Calculated properties

TaNbCS2 [No. 156] | r2SCAN+rVV10 | interband part of Im ε(ω) at a photon energy of 0.5 eV 54 | interband part of Im ε(ω) at a photon energy of 0.75 eV 22 | interband part of Im ε(ω) at a photon energy of 1 eV 6.7 | interband part of Im ε(ω) at a photon energy of 1.25 eV 3.9 | interband part of Im ε(ω) at a photon energy of 1.5 eV 3.2 | interband part of Im ε(ω) at a photon energy of 2 eV 3.4
MgMn2AlGe2 [No. 99] | r2SCAN meta-GGA | interband part of Im ε(ω) at a photon energy of 0.5 eV 26 | interband part of Im ε(ω) at a photon energy of 0.75 eV 19 | interband part of Im ε(ω) at a photon energy of 1 eV 19 | interband part of Im ε(ω) at a photon energy of 1.25 eV 14 | interband part of Im ε(ω) at a photon energy of 1.5 eV 16 | interband part of Im ε(ω) at a photon energy of 2 eV 23
Hf2CuAs3 [No. 115] | r2SCAN meta-GGA | interband part of Im ε(ω) at a photon energy of 0.5 eV 24 | interband part of Im ε(ω) at a photon energy of 0.75 eV 26 | interband part of Im ε(ω) at a photon energy of 1 eV 29 | interband part of Im ε(ω) at a photon energy of 1.25 eV 21 | interband part of Im ε(ω) at a photon energy of 1.5 eV 20 | interband part of Im ε(ω) at a photon energy of 2 eV 17
Ti3Rh4Cu [No. 123] | r2SCAN meta-GGA | interband part of Im ε(ω) at a photon energy of 3 eV 29 | interband part of Im ε(ω) at a photon energy of 5 eV 12
CaMgPtIn [No. 38] | r2SCAN meta-GGA | interband part of Im ε(ω) at a photon energy of 0.5 eV 110 | interband part of Im ε(ω) at a photon energy of 0.75 eV 63 | interband part of Im ε(ω) at a photon energy of 1 eV 31 | interband part of Im ε(ω) at a photon energy of 1.25 eV 22 | interband part of Im ε(ω) at a photon energy of 1.5 eV 15 | interband part of Im ε(ω) at a photon energy of 2 eV 11
La3Cu2Zn [No. 65] | r2SCAN meta-GGA | interband part of Im ε(ω) at a photon energy of 3 eV 8.7 | interband part of Im ε(ω) at a photon energy of 5 eV 6.7
In2GaF6 [No. 12] | r2SCAN meta-GGA | interband part of Im ε(ω) at a photon energy of 0.5 eV 0.00 | interband part of Im ε(ω) at a photon energy of 0.75 eV 0.00 | interband part of Im ε(ω) at a photon energy of 1 eV 0.00 | interband part of Im ε(ω) at a photon energy of 1.25 eV 0.00 | interband part of Im ε(ω) at a photon energy of 1.5 eV 0.00 | interband part of Im ε(ω) at a photon energy of 2 eV 0.00
La3ScMg2 [No. 123] | r2SCAN meta-GGA | interband part of Im ε(ω) at a photon energy of 3 eV 10 | interband part of Im ε(ω) at a photon energy of 5 eV 3.5